Computed values

Compound	Space group	System	Theory	Remark	Result
ErAuCu$_{4}$	F$\bar{4}$3m	-	SevenNet-0 (machine-learned potential)	-	atomic volume 14.9 Å3/atom
Cu$_{3}$Pt	I4/mmm	-	WC	-	DOS near E$_{F}$ (about ±0.2 eV) 0.324 states/eV per atom; ⟨v$_{F}$⟩ 7.536 10⁵ m/s
Na$_{2}$HfTeO$_{6}$	R$\bar{3}$	-	CAM-B3LYP+SOC	without LO-TO splitting	highest phonon wavenumber at q = 0 (without LO–TO splitting) 894 cm⁻¹
Fe$_{3}$CoS$_{4}$	I$\bar{4}$2m	-	GAM	-	DOS near E$_{F}$ (about ±0.4 eV) 0.438 states/eV per atom
AgCu	Pmma	-	PET-OMAD-S (machine-learned potential)	without LO-TO splitting	highest phonon wavenumber at q = 0 (without LO–TO splitting) 213 cm⁻¹
Zr$_{2}$Rh$_{3}$Si	R$\bar{3}$m	-	DFT-PBEsol	-	ΔE$_{f}$ -0.93 eV atom⁻¹
MgCu2O4	I41/a	-	LMBJ	-	theoretical band-gap energy 1.68 eV
Nb$_{2}$Co	I4/mcm	+1.5% biaxial strain parallel to (110)	DFT-HSE06	without LO-TO splitting	highest phonon wavenumber at q = 0 (without LO–TO splitting) 299 cm⁻¹
Fr$_{2}$BaCl$_{4}$	I4/mmm	-	DFT-r2SCAN	-	atomic volume 45.3 Å3/atom
Mg$_{2}$Zn$_{2}$Se$_{3}$Te	Pm	-	mBJ	-	directionally averaged hole effective mass (harmonic mean) 0.454 m0
K$_{2}$MgGeTe$_{4}$	I$\bar{4}$2m	-	PET-OMAD-S (machine-learned potential)	without LO-TO splitting	highest phonon wavenumber at q = 0 (without LO–TO splitting) 261 cm⁻¹
Cs2MoOF5	I4mm	-	DD-r2SCANH	-	theoretical band-gap energy 6.86 eV
ZnAg	P$\bar{3}$m1	-	DFT-PBEsol	-	basal-plane ρλ 9.494 10⁻¹⁶ Ω m²; ρλ along the c-axis 8.751 10⁻¹⁶ Ω m²
AlBAsSb	R3m	-	WC	doubtful: the cell's symmetry or starting geometry may have kept it from a lower structure	DOS near E$_{F}$ (about ±0.2 eV) 0.186 states/eV per atom; ⟨v$_{F}$⟩ 3.953 10⁵ m/s
Y$_{3}$AuAl$_{3}$Ge$_{2}$	P$\bar{6}$2m	-	r2SCAN+SOC	-	ΔE$_{f}$ -0.82 eV atom⁻¹
Mg$_{2}$Cu$_{3}$Si	R$\bar{3}$m	-	DFT-r2SCAN	-	minimum optical phonon frequency ω$_{min}$ at the Γ point (imaginary modes negative) 107.9 cm⁻¹
Sc$_{2}$Au$_{2}$CdCu	I4/mmm	-	DFT-PBEsol	-	single-crystal elastic constant C33 212.9 GPa; single-crystal elastic constant C44 56.06 GPa; polycrystalline Poisson's ratio ν (Hill average) 0.327; speed of sound (longitudinal, polycrystalline) 4.133 km/s; shear sound speed (polycrystalline) 2.096 km/s; Debye temperature from elastic constants 269.0 K
PbCd$_{3}$SeTe$_{3}$	Pmm2	-	DFT-r2SCAN	-	lattice parameter a 4.705 Å; unit-cell edge length b 9.236 Å; lattice parameter c 6.703 Å; calculated density 5.736 g/cm³; average nearest-neighbor distance 2.791 Å
MgZn5Se4Te2	P3m1	-	DFT-HSE06	-	theoretical direct gap E$_{g}$,dir 1.582 eV; directionally averaged hole effective mass (harmonic mean) 0.323 m0
Ca3AuAl3Ge2	P-62m	-	DFT-r2SCAN	doubtful	intrinsic resistivity at 300 K 47.7 micro-ohm cm
BaLa$_{3}$Zn$_{2}$	P4mm	-	DFT-PBEsol	-	Voigt–Reuss–Hill shear modulus 18.92 GPa; VRH Young's modulus 46.27 GPa; single-crystal elastic constant C11 53.39 GPa; single-crystal elastic constant C12 20.59 GPa; single-crystal elastic constant C13 15.67 GPa; single-crystal elastic constant C33 42.20 GPa
ZrAlC$_{2}$	P4/mmm	-	BEEF-vdW	-	minimum optical phonon frequency ω$_{min}$ at the Γ point (imaginary modes negative) 103.3 cm⁻¹
WMoSiGe$_{3}$	Cm	ε_[100] = +0.5%, uniaxial	SCAN	-	DOS near E$_{F}$ (about ±0.2 eV) 0.140 states/eV per atom
HfCuSn	F$\bar{4}$3m	-	SCAN	-	atomic volume 19.0 Å3/atom